1. Ta2WCu, film, in (110) orientation,, thickness: approx. 9 Å: r²SCAN work function 4.82 eV
2. PdAgZn2 in Fm-3m, (110) surface, 10.8 Å film: r²SCAN work function 4.58 eV
3. LaIrZn in P-6m2, (11-20) surface, 6.5 Å film: PBEsol work function 3.52 eV
4. trigonal Pt2AuZn7 in P3m1, trigonal, (11-20) slab, 6.4 Å thick film: r2SCAN+D3(BJ)-ATM+SOC work function 4.53 eV
5. β-YF3-type YbF3, (010) slab, 16.9 Å thick film: PBEsol work function 8.31 eV
6. Sc2Al3Ge2 in C2/m, (100) surface, 4.8 Å film: HSE06 work function 4.08 eV
7. In6HgTe4 in P-1, (110) surface, 12.1 Å film: MS-PBEl work function 4.29 eV
8. tetragonal MgTaPt2 in P4/mmm, tetragonal, (110) slab, 8.1 Å thick film: HISS+SOC work function 4.59 eV